Computed values

Within RPBE + dilute-defect thermodynamics with r²SCAN vibrations, Al vacancy in Ni5Al3 [Cmmm] (site of multiplicity 2 and symmetry mmm, with the a axis shorter than b) (remark: the same calculation in r2SCAN missed its lab check on diffusion in compounds) is found to have a log10 ceq (per lattice site) at 400 °C, stoichiometric composition of -10.4, a log10 of the equilibrium defect concentration per lattice site at 400 °C with 0.2 at.% excess Al of -11.0 and a log10 of the equilibrium defect concentration per lattice site at 400 °C with 0.2 at.% excess Ni of -9.7. The reaction HfBr* + F* + HBr(g) → HfBr2* + HF(g) at a top Hf atom (originally bonded to 6 F) on amorphous HfOF2 (1.39 nm² cell) was studied in HSE06-D3(BJ)//r²SCAN+rVV10 (remark: not checked against measurements; one site of one small amorphous model), where its energy of reaction for ligand uptake equals -0.07 eV. Within r²SCAN+rVV10, an orthorhombic (Pca2_1) Hf0.5Zr0.5O2(111) ferroelectric capacitor with Ru(0001) electrodes at zero bias (6 cation planes thick, ordered alloy, at +2% biaxial strain, hcp Ru strained to fit the film, abrupt single-domain model, polarization counted from cubic fluorite) (remark: not checked against measurements) is found to have an out-of-plane E-field in the film (negative if depolarizing) of 1.3 MV/cm. The band of the N-C stretch of CH2 bonded to C and N (mixed with the rock of CH3 bonded to N; rock of CH3 bonded to C; the 2nd highest in wavenumber of 3 such; 2 modes per cell) at the reacting site after the step Hf(NEtMe)4 → Hf(NEtMe)3* + NEtMe* on adsorbate-free β-Si3N4(0001) surface (1.5 nm² cell) was studied in r²SCAN+rVV10 (remark: not checked against measurements; the product may have lower forms), where its integrated IR absorption intensity per cell, polarised along the surface normal equals 53 km/mol. Within LAK with a full core hole on r²SCAN geometries, an O atom (neighbours Ga at 1.87 Å (which has 3 O), Zn at 2.04 Å (4 O), In at 2.18 Å (5 O), In at 2.29 Å (6 O); 3.25 Å from the defect) at an O vacancy (charge 0; the missing O was bonded to 1 In and 2 Ga; nearest metals Ga at 1.7 Å, In at 2.0 Å, Ga at 2.1 Å, Ga at 3.0 Å and Zn at 3.3 Å) in amorphous InGaZnO4 (cooled at 270 K/ps) (1 eV broadening, energy scale calibrated to ZnO's measured peak) (remark: not checked against measurements; a learned potential made the glass) is found to have an O K-edge absorption intensity at the top of peak 1 of 3 (as a cross section) of 0.64 Mb, a σ_peak (O K-edge, 2nd of 3 peaks) of 0.85 Mb and a maximum cross-section of the 3rd of 3 peaks in the O K-edge absorption spectrum of 0.86 Mb. Within ωB97X-D3(BJ), gaseous TiCl2(OEt) (name: dichloro(ethoxo)titanium) is found to have a central atom–ligand distance d(Ti–Cl) of 2.226 Å, a d(Ti–O) of 1.750 Å, a θ_Cl-Ti-Cl of 123 degrees, a minimum bond angle θ(Cl–Ti–O) of 117 degrees and a maximum Cl–Ti–O valence angle of 120 degrees. Within HISS, an O vacancy near the interface of amorphous HfO2 on amorphous Al2O3 (5.2 Å into the amorphous HfO2 from interface 2, at a site bonded to 4 Hf) (remark: one site in one model; the same calculation in HSE06 missed its lab check) is found to have a Hubbard U of the defect level, U_eff, with q = 0 as the middle charge state of 1.13 eV and a Hubbard U of the defect level, U_eff, with q = -1 as the middle charge state of 0.34 eV. Within PBEsol, wurtzite GaN alloyed with Sc at 25% of cation sites, where Sc-containing and Sc-free basal cation planes alternate (stress-free, Ga36Sc12N48 cell, lowest unconstrained path found for polarization reversal in 48 formula units) (remark: not checked against measurements) is found to have a switching barrier Eb of 87.4 meV per formula unit. Within r²SCAN+rVV10, CO2 on the bare NiAl(110) surface (coverage 1.08 per nm², reacted: split into O (on Al and Ni) and CO (on Ni), 1 C-O bond opened) (remark: this method missed its lab check; other products may be lower) is found to have a reactive adsorption energy from the gas (negative if exothermic) of -1.54 eV. MoO2Cl2 adsorbed on a full inhibitor layer of butanethiol (bound by BuSH → C4H9S* + ½ H2; 5.4 per nm²) on bare Pt(111) (1.67 nm² cell) was studied in r²SCAN+rVV10, where its nearest-neighbour distance from the molecule's Mo to inhibitor H equals 3.10 Å, its height of the precursor Mo atom above the topmost heavy atom of the undisturbed layer equals 1.7 Å and its Bader net charge of the adsorbate equals -0.30 e. The removal of one surface atom as GeO(g) on originally adsorbate-free Ge(100) with buckled dimer rows in p(2×2) order, with 12.5 O nm⁻² added by adsorption (1.28 nm² cell) was studied in r²SCAN+rVV10 (remark: not checked against measurements; a rebuilt layer, which a real surface needn't reach; an upper bound), where its lowest-energy removal cost among the sites examined, any ligands taken off the surface equals 2.81 eV. Within RPBE on r²SCAN+rVV10 geometries, Al0.67Sc0.33N (wurtzite, bulk) (ordered alloy with zigzag chains of the rarer cation, stress-free) (remark: not checked against measurements) is found to have a calculated E_gap of 2.94 eV. NaAuGe [Imm2] (r2SCAN structure, axes a < b < c) was studied in r²SCAN + Boltzmann transport with a constant mean free path (remark: this method missed its lab check; so anisotropic that a polycrystal's value can lie far from the mean), where its nH(295 K) from the magnitude of the mean Hall coefficient equals 2.20 ×10²² cm⁻³ and its μH/λ at 295 K (mean free path λ in nm) equals 1.49 cm² V⁻¹ s⁻¹. gaseous OsH2 (name: osmium dihydride) was studied in ωB97M-V//ωB97X-D3(BJ) (remark: the singlet is spin-contaminated, so the true gap is probably about twice this), where its singlet–triplet splitting ΔEST (singlet minus triplet, no ZPE) equals 0.34 eV. Within rev-vdW-DF2 on r²SCAN+rVV10 geometries, the reaction Hf-O + H2 → Hf-H + H-O of one molecule with one Hf-O bond in amorphous HfSiO4 (at one 2.1 Å bond picked for a low transition state, with the attacked Hf bonded to 5 O, and the leaving O to 3 Hf at angles of 97° and 108° to the bond) (remark: not checked against measurements; a learned potential made the glass; the search is unsure in glasses with a metal) is found to have an encounter complex energy relative to the infinitely separated molecule and glass of 0.00 eV. Within ωB97M-V with measured sublimation enthalpies, the overall reaction NbF5(g) + (5/3) SiH3CH3(g) → Nb(s) + (5/3) SiF3CH3(g) + (5/2) H2(g) (remark: this method missed its lab check) is found to have an enthalpy change of the reaction at 298 K of -3.35 eV.